DFT results

1. CoCp2 adsorbed on Co/Si-terminated CoSi(100) precovered with 14.1 Si per nm², 1.56 nm² cell: rev-vdW-DF2 net Bader charge on the adsorbate -0.38 e, work function change on adsorption -0.65 eV, highest harmonic wavenumber of the adsorbate 3155 cm-1
2. Ni2Si in Pnma, free-standing wire, 1.05 nm across and running along [010],, wire stoichiometry Ni20Si10, 30 atoms in the 1D unit cell: r²SCAN (remark: magnetic here, unlike the bulk, perhaps spuriously; functionals differ widely on its moments; its moments gain little, and may vanish with more k-points) largest atomic magnetic moment 0.21 μB, lowest atomic magnetic moment (negative if opposed to the largest) -0.02 μB, net sum of the atomic magnetic moments (per 30-atom cell) 1.07 μB
3. bixbyite-phase Y2O3(111) after hydroxylation, with 3.1 OH/nm² in bridging positions, surface O atom (bonded to H and 3 Y; 0.3 Å below the adsorbate-free surface's top heavy atom) beside reacted SiMe3Cl (split into C3H9Si (on O) and Cl (on Y)), coverage 0.52 × 10¹⁴ cm⁻²: r²SCAN on r²SCAN+rVV10 geometries (remark: other products may be lower) Bader charge of O (ground state) -1.41 e, Bader charge of O (with the core hole, counting its charge) -1.03 e
4. amorphous mixed oxide of indium, gallium and zinc in the atomic proportions 10:1:1, In atom (bonded to 5 O; 3.28 Å from the defect) at an O vacancy (charge +2; the missing O was bonded to 2 In and 1 Ga; nearest metals Ga at 1.3 Å, In at 2.4 Å, In at 2.5 Å, Zn at 2.9 Å and In at 3.3 Å): LAK on r²SCAN geometries (remark: such values missed their lab check, which had only other elements; a learned potential made the glass; includes a lasting rearrangement of the glass) quadrupole coupling C_Q of ¹¹⁵In 241 MHz
5. amorphous In-Ga oxide (In:Ga = 3:1), In atom (neighbours O at 2.08, 2.09, 2.10, 2.14 and 2.20 Å; nearest metal In at 3.16 Å; 4.67 Å from the defect) at an O vacancy (charge +1; the missing O was bonded to 2 In and 1 Ga; nearest metals Ga at 1.7 Å, In at 2.3 Å, In at 2.4 Å, In at 3.1 Å and Ga at 3.5 Å): HSE06 on r²SCAN geometries (remark: not checked against measurements; a learned potential made the glass; this method's Ga and In couplings were 30 to 70% too small in two measured radicals; the isotropic part lacks core polarization; this form is never the stable one in HSE06) isotropic ¹¹⁵In hyperfine coupling 51.3 MHz, principal ¹¹⁵In hyperfine value (smallest in size) 48.9 MHz, principal ¹¹⁵In hyperfine value (middle in size) 49.2 MHz, principal ¹¹⁵In hyperfine value (largest in size) 55.7 MHz
6. gas-phase dissociative electron attachment e⁻ + CoCp(CO)(NMe3) → Co(CO)(NMe3) + Cp⁻: PBE0-D3(BJ)//ωB97X-D3(BJ) (remark: not checked against measurements; a ground state's spin is unsure) thermochemical threshold energy at 0 K 1.16 eV
7. amorphous mixed oxide of indium, gallium and zinc in the atomic proportions 2:1:1, In atom (bonded to 6 O; to 5 O without the defect; 3.97 Å from the defect) at an O vacancy (charge 0; the missing O was bonded to 2 In, 1 Ga and 1 Zn; nearest metals Ga at 2.2 Å, Zn at 2.2 Å, In at 2.3 Å, In at 2.6 Å and In at 3.0 Å): HSE06 on r²SCAN geometries (remark: such values missed their lab check, which had only other elements; a learned potential made the glass; includes a lasting rearrangement of the glass) quadrupole coupling C_Q of ¹¹⁵In -244 MHz
8. reaction of the HF2⁻ anion with WO2(OH)–OWO2OH (model compound for WO3) that cleaves the W–O linkage in water, 3 additional explicit H₂O, etchant at 1 mol L⁻¹, path starting with binding of the new group at the metal center: ωB97M-V/C-PCM//B3LYP-D4 (remark: this method missed its lab check; includes the metal's uptake of water; the metal may hold too few waters; forms with a further bridge, which can be much lower, were left out) Gibbs energy of the reactant complex relative to the separated reactants (25 °C) -82.8 kJ/mol, Gibbs energy of the first intermediate relative to the separated reactants (with the bond whole and a new group other than water on the metal, 25 °C) -125.7 kJ/mol, Gibbs energy of the second transition state relative to the separated reactants (W-F forms and H transfer, 25 °C) -98.9 kJ/mol, Gibbs energy of the second intermediate relative to the separated reactants (with the bond whole and a new group other than water on the metal, 25 °C) -157.7 kJ/mol, Gibbs energy of the third transition state relative to the separated reactants (W-O breaks, 25 °C) -101.0 kJ/mol